Simulation summary

[r2SCAN+D3(BJ)] Te5Se [C2]: elastic Debye temperature = 157.8 K
[PET-MAD-S 1.6 (machine-learned potential)] Li4AgCl3Br2 [Immm]: elastic Debye temperature = 254.3 K
[SevenNet-0 (machine-learned potential)] In2BiGaO6 [R3]: elastic Debye temperature = 357.7 K
[PBE] Be3ZnS2Te2 [R3m]: elastic Debye temperature = 376.8 K
[LDA] FeNiS4 [P2/m]: elastic Debye temperature = 575.5 K
[rigid-ion Morse (force field)] Mg2SnSiO6 [R3]: elastic Debye temperature = 608.1 K
[PBEsol] Cd2TeSe [P-4m2]: elastic Debye temperature = 170.3 K
[MACE-MPA-0+D3(BJ) (machine-learned potential)] InAlO3 [Cm]: elastic Debye temperature = 482.9 K